Calculations on the etch reaction ZnF2(s) + iPrOH(g) → ZnF(OiPr)(g) + HF(g) of ZnF₂ bulk [P42/mnm] with RPBE//r²SCAN+rVV10 (remark: only r2SCAN+rVV10 has a lab check's verdict) yield a ΔE_rxn per atom removed (overall reaction) of 1.63 eV. Calculations on the reaction Y* + 3 F* + 2 CH3OH(g) → Y vacancy + YF(OCH3)2(g) + 2 HF(g) at a top Y atom (originally bonded to 3 O and 3 F) on fluorinated bixbyite Y2O3(111), with 3.1 F per nm² (1.94 nm² cell) with rev-vdW-DF2//r²SCAN+rVV10 (remark: r2SCAN+rVV10 missed its lab check on which materials etch) yield a ΔE_rxn per atom removed (overall reaction) of 8.97 eV. Calculations on the reaction Zr* + 4 F* + Hhfac(g) → Zr vacancy + ZrF3(hfac)(g) + HF(g) at a top Zr atom (originally bonded to 6 F; already out on the surface, 6.4 Å from its lattice site) on fluorinated monoclinic ZrO₂(1̄11) surface at a F coverage of 18.0 nm⁻² (reconstructed surface, 1.33 nm² cell) with r²SCAN+rVV10 (remark: this method missed its lab check on which materials etch; the surface has many rebuilt forms, and lower ones may exist; the surface is metastable, as it has a lower form) yield a ΔE_rxn per atom removed (overall reaction) of 2.44 eV. With r²SCAN+rVV10, we obtain for the etch reaction SnF4(s) + 3 Hdmae(g) → SnF(dmae)3(g) + 3 HF(g) (dmae = 2-dimethylaminoethoxide) of SnF₄ bulk [I4/mmm] a ΔE_rxn per atom removed (overall reaction) of 1.32 eV. With r²SCAN+rVV10, we obtain for the etch reaction PdCl2(s) + DME(g) → PdCl2(DME)(g) (DME = 1,2-dimethoxyethane) of PdCl₂ bulk [Pnnm] a ΔE_rxn per atom removed (overall reaction) of 0.94 eV. Calculations on the reaction La* + 3 HCl(g) + 2 CO(g) → La vacancy holding 3 H + LaCl3(CO)2(g) at a top La atom (originally bonded to 6 O) on clean (0001) face of hexagonal-phase La₂O₃ (1.20 nm² supercell) with rev-vdW-DF2//r²SCAN+rVV10 (remark: not checked against measurements; the last uptake includes an O atom's return to its site) yield a ΔE_rxn per atom removed (overall reaction) of -1.76 eV. Calculations on the reaction Zr* + 4 F* + 3 HBr(g) → Zr vacancy + ZrFBr3(g) + 3 HF(g) at a top Zr atom (originally bonded to 6 F) on amorphous ZrF4 (1.39 nm² cell) with r²SCAN+rVV10 (remark: this method missed its lab check on which materials etch; one site of one small amorphous model) yield a ΔE_rxn per atom removed (overall reaction) of 3.50 eV. Calculations on the reaction La* + 3 F* + PEt3(g) → La vacancy + LaF3(PEt3)(g) at a top La atom (originally bonded to 9 F) on LaF3(0001) (1.33 nm² cell) with rev-vdW-DF2//r²SCAN+rVV10 (remark: not checked against measurements) yield a ΔE_rxn per atom removed (overall reaction) of 4.41 eV. Calculations on the reaction Cr* + 3 F* + 2 Ga(NMe2)3(g) → Cr vacancy + CrF(NMe2)2(g) + 2 GaF(NMe2)2(g) at a top Cr atom (originally bonded to 5 F) on CrF₃(011̄2) at its fivefold site (1.27 nm² supercell) with HSE06-D3(BJ)//r²SCAN+rVV10 (remark: r2SCAN+rVV10 missed its lab check on which materials etch; includes a rearrangement of the surface) yield a ΔE_rxn per atom removed (overall reaction) of 5.35 eV. Calculations on the reaction La* + 3 Cl* + NH3(g) → La vacancy + LaCl2(NH2)(g) + HCl(g) at a top La atom (originally bonded to 8 Cl) on LaCl3(10-10) (1.96 nm² cell) with RPBE//r²SCAN+rVV10 (remark: r2SCAN+rVV10 missed its lab check on which materials etch) yield a ΔE_rxn per atom removed (overall reaction) of 3.52 eV. Calculations on the reaction Al* + 3 F* + 3 Hdmae(g) → Al vacancy + Al(dmae)3(g) + 3 HF(g) (dmae = 2-dimethylaminoethoxide) at a top Al atom (originally bonded to 3 O and 3 F) on fluorine-passivated α-Al₂O₃(0001) with 15.3 fluorine atoms per nm² (1.37 nm² supercell) with HSE06-D3(BJ)//r²SCAN+rVV10 (remark: r2SCAN+rVV10 missed its lab check on which materials etch) yield a ΔE_rxn per atom removed (overall reaction) of 4.40 eV. Calculations on the reaction Mg* + 2 F* + 2 Al(CH3)3(g) → Mg vacancy + Mg(CH3)2(g) + 2 AlF(CH3)2(g) at a top Mg atom (originally bonded to 3 O and 3 F) on fluorinated MgO(111), with 13.1 F per nm² (1.22 nm² supercell) with ωB97M-V//r²SCAN+rVV10 (remark: r2SCAN+rVV10 missed its lab check on which materials etch) yield a ΔE_rxn per atom removed (overall reaction) of 6.85 eV. With HSE06-D3(BJ)//r²SCAN+rVV10, we obtain for the reaction Sn* + 4 F* + TMEDA(g) → Sn vacancy + SnF4(TMEDA)(g) (TMEDA = tetramethylethylenediamine) at a top Sn atom (originally bonded to 5 O and 1 F) on fluorinated rutile SnO₂(110) (9.3 F/nm²) (1.29 nm² supercell) (remark: not checked against measurements; sensitive to the slab's thickness) a ΔE_rxn per atom removed (overall reaction) of 3.34 eV. Calculations on the reaction Li* + F* + DME(g) → Li vacancy + LiF(DME)(g) (DME = 1,2-dimethoxyethane) at a top Li atom (originally bonded to 5 F) on LiF (100) (1.18 nm² supercell) with HSE06-D3(BJ)//r²SCAN+rVV10 (remark: not checked against measurements) yield a ΔE_rxn per atom removed (overall reaction) of 3.04 eV. With rev-vdW-DF2//r²SCAN+rVV10, we obtain for the reaction Al* + 3 F* + CH3COOH(g) → Al vacancy + AlF2(CH3COO)(g) + HF(g) at a top Al atom (originally bonded to 6 F) on six-coordinate site of α-AlF₃(011̄2) (1.92 nm² supercell) (remark: r2SCAN+rVV10 missed its lab check on which materials etch) a ΔE_rxn per atom removed (overall reaction) of 4.41 eV. Calculations on the etch reaction BaF2(s) + 2 HCOOH(g) → Ba(HCOO)2(g) + 2 HF(g) of bulk BaF2 [Fm-3m] with r²SCAN+rVV10 yield a ΔE_rxn per atom removed (overall reaction) of 3.64 eV. Calculations on the reaction Cu* + 2 HCl(g) + TMEDA(g) → Cu vacancy holding 2 H + CuCl2(TMEDA)(g) (TMEDA = tetramethylethylenediamine) at a top Cu atom (originally bonded to 3 O) on bare CuO(111) (1.39 nm² cell) with rev-vdW-DF2//r²SCAN+rVV10 (remark: not checked against measurements; another spin state is close in energy; its electronic state is in doubt; r2SCAN+rVV10 distorts this crystal's cell) yield a ΔE_rxn per atom removed (overall reaction) of -1.91 eV. With r²SCAN+rVV10, we obtain for the etch reaction Ni(s) + 2 Htfac(g) → Ni(tfac)2(g) + H2(g) (tfac = trifluoroacetylacetonate) of bulk nickel [Fm-3m] (remark: another spin state is close in energy) a ΔE_rxn per atom removed (overall reaction) of 0.31 eV. With ωB97M-V//r²SCAN+rVV10, we obtain for the reaction Pb* + 2 F* + C2H6(g) → Pb vacancy + PbF(C2H5)(g) + HF(g) at a top Pb atom (originally bonded to 7 F) on β-PbF2(111) (1.35 nm² cell) (remark: r2SCAN+rVV10 missed its lab check on which materials etch; may include a rearrangement of the surface; the vacancy's form may be peculiar to r2SCAN+rVV10) a ΔE_rxn per atom removed (overall reaction) of 4.45 eV. With ωB97M-V//r²SCAN+rVV10, we obtain for the etch reaction GaF3(s) + 3 NH3(g) → Ga(NH2)3(g) + 3 HF(g) of GaF₃ bulk [R-3c] (remark: only r2SCAN+rVV10 has a lab check's verdict) a ΔE_rxn per atom removed (overall reaction) of 4.06 eV. With r²SCAN+rVV10, we obtain for the reaction Hf* + 4 F* + Ga(NMe2)3(g) → Hf vacancy + HfF3(NMe2)(g) + GaF(NMe2)2(g) at a top Hf atom (originally bonded to 6 F) on HfF₄ (1̄11) (1.78 nm² supercell) (remark: this method missed its lab check on which materials etch) a ΔE_rxn per atom removed (overall reaction) of 3.32 eV. Calculations on the reaction Y* + 3 F* + 3 HCOOH(g) → Y vacancy + Y(HCOO)3(g) + 3 HF(g) at a top Y atom (originally bonded to 8 F) on YF₃ (010) (1.66 nm² supercell) with r²SCAN+rVV10 (remark: this method missed its lab check on which materials etch) yield a ΔE_rxn per atom removed (overall reaction) of 5.94 eV. Calculations on the reaction Sc* + 3 F* + 3 NH3(g) → Sc vacancy + Sc(NH2)3(g) + 3 HF(g) at a top Sc atom (originally bonded to 5 F) on ScF₃(100) at its fivefold site (1.62 nm² supercell) with HSE06-D3(BJ)//r²SCAN+rVV10 (remark: r2SCAN+rVV10 missed its lab check on which materials etch; includes a rearrangement of the surface; the vacancy's form may be peculiar to r2SCAN+rVV10) yield a ΔE_rxn per atom removed (overall reaction) of 9.80 eV. Calculations on the reaction Ga* + 3 HCl(g) + NMe3(g) → Ga vacancy holding 3 H + GaCl3(NMe3)(g) at a top Ga atom (originally bonded to 3 O) on bare β-Ga2O3(010) (1.37 nm² cell) with RPBE//r²SCAN+rVV10 (remark: not checked against measurements; the surface is metastable, as it has a lower form) yield a ΔE_rxn per atom removed (overall reaction) of -4.98 eV.